{"formula": "Pt₆AlSn", "sg": "P4/mmm, #123", "xc": "r2SCAN meta-GGA", "ρλ along the worst axis [×10⁻¹⁶ Ω m²]": 22.3}
{"formula": "Y₃Mg₂Au₃Cd", "sg": "Amm2, #38", "xc": "r2SCAN meta-GGA", "ρλ along the worst axis [×10⁻¹⁶ Ω m²]": 26.6}
{"formula": "Tl₃RhPa₂Se₆", "sg": "C2/m, #12", "xc": "r²SCAN+rVV10", "ρλ along the worst axis [×10⁻¹⁶ Ω m²]": 116, "current spin polarization [%]": 51}
{"formula": "VNi14Ge", "sg": "P4/mmm", "xc": "r2SCAN meta-GGA", "ρλ along the worst axis [×10⁻¹⁶ Ω m²]": 14.9, "current spin polarization [%]": 27}
{"formula": "Sr₂Pd₃SnAs₄", "sg": "P-4m2, #115", "xc": "r2SCAN meta-GGA", "ρλ along the worst axis [×10⁻¹⁶ Ω m²]": 71.1}
{"formula": "Ca₂Cu₂Al", "sg": "Immm, #71", "xc": "r2SCAN meta-GGA", "ρλ along the worst axis [×10⁻¹⁶ Ω m²]": 35.2}
{"formula": "YMnSi", "sg": "P4/nmm", "xc": "r2SCAN meta-GGA", "ρλ along the worst axis [×10⁻¹⁶ Ω m²]": 97.3}
{"formula": "La₂Pd₃As", "sg": "Fmmm, #69", "xc": "r2SCAN meta-GGA", "ρλ along the worst axis [×10⁻¹⁶ Ω m²]": 115}